First-principles data

HSE06 on r2SCAN geometries run on amorphous oxide with a metal composition of In:Ga:Zn = 1:3:6, Zn atom (bonded to 4 O; 2.49 Å from the defect) at interstitial H (charge -1; as a hydroxyl; nearest metals Zn at 2.5 Å, Zn at 2.6 Å, In at 2.7 Å, In at 2.8 Å and In at 3.1 Å) (remark: such values missed their lab check; a learned potential made the glass; metals trap two of the electrons, and in HSE06 such forms are almost never as stable as charge +1) finished: ⁶⁷Zn quadrupolar coupling constant C_Q = 28.6 MHz